With r2SCAN+U+rVV10, we obtain for Mn3In2F8 (C2/m) a basal spacing of the crystal of 6.59 Å and a shortest distance between atoms in adjacent layers of 3.34 Å.
Calculations on a potassium interstitial (K_i) in K2TiO3 (Cmcm) with r2SCAN with HSE06 band edges (remark: further charges may be stable) yield a (+/0) donor level above the valence band of 4.25 eV and a (+/0) donor level below the conduction band of 0.95 eV.
With r2SCAN with HSE06 band edges, we obtain for interstitial Si in NaCaSiO3(OH) (P21) a number of unpaired spins in charge state +4 of 0.00, a number of unpaired spins in charge state +2 of 0.00, a number of unpaired spins in charge state 0 of 0.00, a number of unpaired spins in charge state -1 of 1 and a number of unpaired spins in charge state -2 of 0.00.
Calculations on dilute-limit As incorporation in Cu3Au-type Ni3Pt with DFT-r2SCAN (remark: it replaces Pt; with a chemical potential of -0.36 eV for the replaced atom) yield an enthalpy of dissolution of the solute from its elemental form of -0.49 eV.
Calculations on helium diffusing interstitially in MgO (rock-salt, neutral charge state) with DFT-HSE06 (remark: this method missed its lab check) yield an E_mig for diffusion in three dimensions of 0.75 eV.
Calculations on the (001) surface of CuVO4 (Imma) (top layer 2 O, then V, from the bulk band edges) with DFT-HSE06 yield a CBM depth below vacuum of 6.94 eV.
With r2SCAN+U, we obtain for the (010) surface of NiMnSc2O6 (P21/c) (ending in O over O and Sc, from the bulk band edges) a CBM depth below vacuum of 4.16 eV.
Calculations on N on O's site next to Si on Al's site in rhombohedral LaAlO3 (R-3c) with PBE0 (remark: N_O–Si_Al(+5) may not be converged) yield a pair binding energy for N_O^4+ + Si_Al^+ -> (N_O–Si_Al)^5+ (positive if bound) of -0.23 eV.
With DFT-HSE06, we obtain for carbon on the oxygen site adjacent to the copper interstitial (C_O–Cu_i) in monoclinic HfO2 (remark: the host may rearrange around C_O–Cu_i(-3); a level of C_O–Cu_i may be missing) a net spin magnetic moment m_s at defect charge -3 of 0 μB.
With DFT-r2SCAN, we obtain for YMn2SiN (Cmcm) a net spin moment of 0.00 μB/atom.
Calculations on a vacancy on the barium sublattice (V_Ba) in Ba3In2P4 (C2/c) (site 4e at 0 0.1 0.25, in the growth that favours it most) with r2SCAN+rVV10 with HSE06 band edges yield a formation energy E_f of the defect with charge +4 for a Fermi level at the top of the valence band of 1.26 eV, a formation energy E_f of the defect with charge +3 for a Fermi level at the top of the valence band of 1.67 eV, a formation energy E_f of the defect with charge +2 for a Fermi level at the top of the valence band of 1.59 eV, a formation energy E_f of the defect with charge +1 for a Fermi level at the top of the valence band of 1.98 eV, a formation energy E_f of the defect with charge 0 for a Fermi level at the top of the valence band of 2.14 eV and a formation energy E_f of the defect with charge -2 for a Fermi level at the top of the valence band of 2.93 eV.
Calculations on a sulfur interstitial (S_i) in Dy2ZnS4 (Pnma) (in the growth that favours it most) with r2SCAN with HSE06 band edges (remark: further charges may be stable) yield a formation energy with the Fermi level at midgap of 0.85 eV.